Calculated properties

With r²SCAN with HSE06 band edges, we obtain for Mg on Y's site in YScO3 (Pnma) an emission FWHM at 300 K for electron capture in charge state 0 of 0.75 eV. Calculations on the monoclinic NiMnO2F2 (110) surface (P2/c) (top layer F, then O) with r²SCAN+U yield an unoccupied surface-state position below the conduction band edge of 0.27 eV and a mean in-plane tensile surface stress of -0.1 N/m.